DFT results

1. free-standing single layer of 1T-ZrSe2 with one adsorbed hydrogen atom: r2SCAN+rVV10 + spin-orbit coupling (remark: depends on the cell's size; the same atoms are lower as another defect; such values missed their lab check) trap level Et − Ev (1−/0) 0.82 eV, trap depth Ec − Et (1−/0) -0.13 eV, (0/-1) transition level referenced to vacuum -5.02 eV